Calculated properties

Task: estimate the r2SCAN+rVV10 shifted to the HSE06 gap result for Sr2SiSe4 in Pnma.
Answer: refractive index at long wavelengths 2.14, electronic permittivity 4.57, refractive index at 589 nm 2.23, birefringence at long wavelengths 0.027, birefringence at 589 nm 0.033 and Abbe number 17

Task: estimate the DFT-r2SCAN result for NiPdPtAu in P4mm, tetragonal.
Answer: mean Bader basin volume (Ni) 10.0 Å³, mean Bader basin volume (Pd) 15.2 Å³, mean Bader basin volume (Pt) 16.6 Å³ and mean Bader basin volume (Au) 16.9 Å³

Task: estimate the DFT-r2SCAN result for ZrPd15Bi4 in P4/mmm, tetragonal.
Answer: unscreened plasma energy of free electrons 3.19 eV, least unscreened plasma energy over polarisations 2.50 eV, plasmonic quality −ε1/ε2 at 633 nm 0.10, sunlight absorbed by an opaque piece 40 %, daylight through a 10 nm film 16 % and width of hyperbolic range 0.00 eV

Q: What does r2SCAN+rVV10 give for Fr2NbAtBr5 in I4mm, tetragonal?
A: The site moments (Nb) is 0.70 μB.

Task: estimate the DFT-r2SCAN result for Sc2Pt in P-62m, hexagonal.
Answer: width of hyperbolic range 0.00 eV and mean interband ε2 from 800 to 2500 nm 21

Task: estimate the DFT-r2SCAN result for Sc3ZnAl3Si2 in P-62m, hexagonal.
Answer: wavelength (dip in reflectance) 480 nm and reflectance (dip in reflectance) 51 %

Q: What does DFT-r2SCAN give for Ti4ZnSn in Pmmn, orthorhombic?
A: The states at the Fermi level per eV per atom of its element (Ti 3d) is 0.51, the states at the Fermi level per eV per atom of its element (Zn 3d) is 0.010, the states at the Fermi level per eV per atom of its element (Sn 5s) is 0.004 and the states at the Fermi level per eV per atom of its element (Sn 5p) is 0.052.

Task: estimate the DFT-r2SCAN result for Sr4Zn3Ge in Pmm2, orthorhombic.
Answer: formation energy -0.34 eV per atom

Q: What does DFT-r2SCAN give for NbNiZn2 in I4/mmm, tetragonal?
A: The site moments (Nb) is 0.12 μB and the site moments (Ni) is 0.52 μB.

Task: estimate the r2SCAN+U result for Zn3V4(PO4)6 in P-1.
Answer: electrons per atom (filled shells, O 2p) 5.1 and band centre from the valence band top (filled shells, O 2p) -4.44 eV

Task: estimate the DFT-r2SCAN result for La2CuIn8 in P4/mmm, tetragonal.
Answer: quadrupole coupling size (Cu) 2.86 MHz and highest NQR line (Cu) 1.43 MHz

Q: What does DFT-r2SCAN give for InGaTeO6 in P-31c?
A: The bulk modulus is 175 GPa.

Q: What does DFT-r2SCAN give for Ba3Ga2HfO8 in P-3m1, trigonal?
A: The mean Bader basin volume (Ba) is 23.5 Å³, the mean Bader basin volume (Ga) is 8.8 Å³, the mean Bader basin volume (Hf) is 9.7 Å³ and the mean Bader basin volume (O) is 15.1 Å³.

Task: estimate the DFT-r2SCAN result for La2Ag3Zn in Cm, monoclinic.
Answer: nearest neighbours (Ag–Zn) 2.70 Å, nearest neighbours (Ag–Ag) 2.81 Å and nearest neighbours (La–Ag) 3.20 Å

Q: What does r2SCAN+rVV10 give for Ba4RhI4 in C2/m?
A: The plasma frequency is 1.40 eV, the rms Fermi velocity is 3.18 ×10⁵ m/s, the resistivity times mean free path is 80.5 ×10⁻¹⁶ Ω m², the lowest plasma frequency is 0.22 eV, the highest plasma frequency is 2.39 eV and the resistivity times mean free path along best axis is 27.4 ×10⁻¹⁶ Ω m².

Task: estimate the r2SCAN+rVV10 result for C14H12N2S4 in P21/c, monoclinic.
Answer: formation energy 0.04 eV per atom

Q: What does DFT-r2SCAN give for PbMgCdF6 in P-31c, trigonal?
A: The hole mass (in the ab plane) is 1.6 m_e and the hole mass (along c) is 1.2 m_e.

Task: estimate the r2SCAN+U result for Na2TiCl4 in Pbam, orthorhombic.
Answer: quadrupole coupling size (Ti) 25.8 MHz and highest NQR line (Ti) 5.15 MHz

Q: What does DFT-r2SCAN give for Ba2Co3N2 in Cmce, orthorhombic?
A: The electron density of states mass is 1.5 m_e, the effective density of conduction states at 300 K is 4.7e+19 per cm³, the distance to the next conduction band of its spin is 0.05 eV, the hole mass is 0.72 m_e, the hole density of states mass is 0.93 m_e and the effective density of valence states at 300 K is 2.3e+19 per cm³.

Task: estimate the r2SCAN+rVV10 result for C12H16Cl2N2Si in P-1, triclinic.
Answer: energy above hull 190 meV/atom, cohesive energy 4.64 eV/atom and density 1.48 g/cm³

Q: What does r2SCAN+U give for Ruddlesden-Popper Sr3Mn2O7?
A: The field gradient Vzz (Mn) is -2.27 ×10²¹ V/m², the field gradient's asymmetry (Mn) is 0.01, the quadrupole coupling size (Mn) is 18.1 MHz and the highest NQR line (Mn) is 5.43 MHz.

Task: estimate the DFT-r2SCAN result for La2Ru2Zn in C2/c.
Answer: permittivity at 633 nm (ε1) 4.6 and permittivity at 633 nm (ε2) 24

Task: estimate the r2SCAN+U result for CsK2CrF6 in P21/c.
Answer: electron mass (along b) 12 m_e and electron mass (along a) 22 m_e

Q: What does DFT-r2SCAN give for YbMn2Ge2 in I4/mmm?
A: The electrons per atom (filled shells, Yb 5d) is 1.9, the band centre from the Fermi level (filled shells, Yb 5d) is -4.18 eV, the electrons per atom (filled shells, Yb 4f) is 13.7, the band centre from the Fermi level (filled shells, Yb 4f) is -0.34 eV, the electrons per atom (filled shells, Mn 3d) is 5.6 and the band centre from the Fermi level (filled shells, Mn 3d) is -3.19 eV.